{"formula": "Ga2Al2B3As7", "sg": "R3m", "case": "+3% biaxial strain in the (0001) plane", "xc": "DFT-PBEsol", "total energy per atom referenced to zero strain [meV per atom]": 18.41, "average in-plane stress (σ_xx + σ_yy)/2 (tensile > 0) [GPa]": 4.993}
{"formula": "AlAsSSe3", "sg": "P1", "case": "uniaxial strain ∥ [010]: +1.6%, transverse dimensions constant", "xc": "PET-MAD-S 1.6 (machine-learned potential)", "total energy per atom referenced to zero strain [meV per atom]": 0.733, "uniaxial stress (+ tensile, − compressive) [GPa]": 0.529}
{"formula": "BaCa2GaO4F", "sg": "I4/mcm", "case": "biaxially strained by -2% in the (001) plane", "xc": "DFT-PBEsol", "total energy per atom referenced to zero strain [meV per atom]": 8.050, "average in-plane stress (σ_xx + σ_yy)/2 (tensile > 0) [GPa]": -4.643}
{"formula": "C2H4S2", "sg": "Pna21", "case": "+2.25% shear strain between [010] and [100]", "xc": "r²SCAN+D3(BJ)", "remark": "doubtful: the cell may not be fully relaxed", "total energy per atom referenced to zero strain [meV per atom]": 0.038}
{"formula": "C6H11NO5", "sg": "P1", "case": "uniaxial strain ∥ [010]: +0.5%", "xc": "rVV10", "total energy per atom referenced to zero strain [meV per atom]": 0.026, "uniaxial stress (+ tensile, − compressive) [GPa]": 0.207}
{"formula": "HfZr3P4", "sg": "P-3m1", "case": "sheared by +2.25% between the [11-20] and [1-100] axes", "xc": "PET-MAD-S 1.6 (machine-learned potential)", "total energy per atom referenced to zero strain [meV per atom]": 1.617, "τ_shear [GPa]": 1.326}
{"formula": "Sn3Ge4Si3", "sg": "Imm2", "case": "ε_biax = +1.5% in the (001) plane, all other strains zero", "xc": "SevenNet-0 (machine-learned potential)", "total energy per atom referenced to zero strain [meV per atom]": 3.780, "average in-plane stress (σ_xx + σ_yy)/2 (tensile > 0) [GPa]": 1.484}
{"formula": "TlGaF6", "sg": "R-3", "case": "biaxially strained by +1.5% in the (0001) plane", "xc": "DFT-r2SCAN", "total energy per atom referenced to zero strain [meV per atom]": -0.011, "average in-plane stress (σ_xx + σ_yy)/2 (tensile > 0) [GPa]": 0.477}
{"formula": "CuCdGe2As4", "sg": "I-4", "case": "-1.2% biaxial strain in the (001) plane", "xc": "DFT-PBEsol", "total energy per atom referenced to zero strain [meV per atom]": 1.400, "average in-plane stress (σ_xx + σ_yy)/2 (tensile > 0) [GPa]": -0.902}
{"formula": "Hg2Ge2PAs3", "sg": "C2", "case": "biaxially strained by +0.5% in the (001) plane", "xc": "DFT-PBEsol", "total energy per atom referenced to zero strain [meV per atom]": 0.406, "average in-plane stress (σ_xx + σ_yy)/2 (tensile > 0) [GPa]": 0.603}
{"formula": "MnFe2Ni", "sg": "P4/mmm", "case": "biaxially strained by +1.6% in the (001) plane", "xc": "MEAM (force field)", "total energy per atom referenced to zero strain [meV per atom]": 2.400, "average in-plane stress (σ_xx + σ_yy)/2 (tensile > 0) [GPa]": 1.946}
{"formula": "GeSi4C", "sg": "Imm2", "case": "uniaxial strain ∥ [010]: +2.4%", "xc": "GFN1-xTB (tight binding)", "total energy per atom referenced to zero strain [meV per atom]": 4.765, "uniaxial stress (+ tensile, − compressive) [GPa]": 3.427}
{"formula": "TaNb3P8", "sg": "P1", "case": "ε_biax = +3.6% in the (001) plane, all other strains zero", "xc": "GAM", "remark": "doubtful: it relaxed to a cell whose proportions differ from the given one's by over 8%", "total energy per atom referenced to zero strain [meV per atom]": 33.02, "average in-plane stress (σ_xx + σ_yy)/2 (tensile > 0) [GPa]": 9.479}
{"formula": "WMo3N4", "sg": "C2/m", "case": "uniaxial strain ∥ [001]: +2%", "xc": "SevenNet-0 (machine-learned potential)", "total energy per atom referenced to zero strain [meV per atom]": 3.583, "uniaxial stress (+ tensile, − compressive) [GPa]": 5.843}
{"formula": "Cs2PtF6", "sg": "P-3m1", "case": "sheared by +2.25% between the [1-100] and [11-20] axes", "xc": "DFT-PBEsol", "total energy per atom referenced to zero strain [meV per atom]": 0.605, "τ_shear [GPa]": 0.303}
{"formula": "SnIn2GeP4", "sg": "Fmm2", "case": "biaxially strained by -3% in the (001) plane", "xc": "PET-OMAD-S (machine-learned potential)", "total energy per atom referenced to zero strain [meV per atom]": 10.05, "average in-plane stress (σ_xx + σ_yy)/2 (tensile > 0) [GPa]": -2.297}
{"formula": "Na2LiCa6N3Se3", "sg": "C2/m", "case": "biaxially strained by +1.5% in the (100) plane", "xc": "PET-MAD-S 1.6+D3(BJ) (machine-learned potential)", "total energy per atom referenced to zero strain [meV per atom]": 3.682, "average in-plane stress (σ_xx + σ_yy)/2 (tensile > 0) [GPa]": 1.971}
{"formula": "VPd6Au2", "sg": "C2/m", "case": "sheared by +3% between the [001] and [010] axes", "xc": "PET-OMat-S (machine-learned potential)", "total energy per atom referenced to zero strain [meV per atom]": 3.529, "τ_shear [GPa]": 2.424}
{"formula": "LaZnSi2", "sg": "P21/m", "case": "uniaxial strain ∥ [100]: +1.5%", "xc": "PET-OMat-S (machine-learned potential)", "total energy per atom referenced to zero strain [meV per atom]": 1.248, "uniaxial stress (+ tensile, − compressive) [GPa]": 1.214}
{"formula": "Sb2Se2Te", "sg": "R-3m", "case": "uniaxial strain ∥ [0001]: +2%, transverse dimensions constant", "xc": "rVV10", "total energy per atom referenced to zero strain [meV per atom]": 1.643, "uniaxial stress (+ tensile, − compressive) [GPa]": 0.832}
{"formula": "Be2Mg3Se2Te3", "sg": "R3m", "case": "+1% biaxial strain in the (0001) plane", "xc": "PET-OMat-S (machine-learned potential)", "total energy per atom referenced to zero strain [meV per atom]": 1.342, "average in-plane stress (σ_xx + σ_yy)/2 (tensile > 0) [GPa]": 0.755}
{"formula": "Co2Ag3Al2", "sg": "C2/m", "case": "biaxially strained by -0.8% in the (001) plane", "xc": "EAM (force field)", "remark": "doubtful: it relaxed to a cell whose proportions differ from the given one's by over 8%", "total energy per atom referenced to zero strain [meV per atom]": 0.950, "average in-plane stress (σ_xx + σ_yy)/2 (tensile > 0) [GPa]": -1.269}
{"formula": "VAu4", "sg": "C2/m", "case": "sheared by +3.6% between the [010] and [100] axes", "xc": "MACE-MPA-0 (machine-learned potential)", "total energy per atom referenced to zero strain [meV per atom]": 3.720, "τ_shear [GPa]": 1.925}
{"formula": "monoclinic BaBiO3", "sg": "C2/m", "case": "uniaxial strain ∥ [001]: +3%", "xc": "MACE-MPA-0 (machine-learned potential)", "total energy per atom referenced to zero strain [meV per atom]": 6.350, "uniaxial stress (+ tensile, − compressive) [GPa]": 4.046}